Calculated properties

* tetragonal Sr2NiN2 (strontium nickel nitride) in I4/mmm, at 300 kelvin: DFT-r2SCAN lattice thermal conductivity κL 9.3 W/(m·K), isotopically pure lattice thermal conductivity 9.5 W/(m·K), polycrystalline lattice thermal conductivity (100 nm grain size) 6.4 W/(m·K), lattice thermal diffusivity (D_lat) 4.8 mm²/s, heat capacity at constant volume (Cv) 1.95 MJ/(m³ K), heat-capacity-weighted relative anharmonic linewidth (% of phonon frequency) 1.8
* monoclinic Rb2Cr2O7 (rubidium chromium oxide) in C2/c: DFT-r2SCAN strongest infrared line wavenumber 779 cm^-1, band strength A of the most intense IR absorption 1376 km/mol, combined IR intensity of all vibrational modes 4258 km/mol, ωLO,max 1040 cm^-1
* monoclinic Zn2MnPd2O8 (zinc manganese palladium oxide) in C2/m: DFT-r2SCAN Zn phonon band center 169 cm^-1, Mn phonon band center 328 cm^-1, Pd phonon band center 268 cm^-1, O phonon band center 474 cm^-1
* monoclinic CuBi2SbO6 in P2_1/c: DFT-r2SCAN αe 3.06, electron polaron binding energy 123 meV, electron polaron effective mass 1.8 m0, mean longitudinal optical phonon energy 38 meV